DFT results

cubic MgZn₇Se₈ (F4̄3m), indium incorporated on the magnesium sublattice, chemically ordered alloy by DFT (r2SCAN) => nearest-neighbor In-Se distance (charge state +1) 2.56 Å, displacement of In from the lattice site in charge state +1 0.02 Å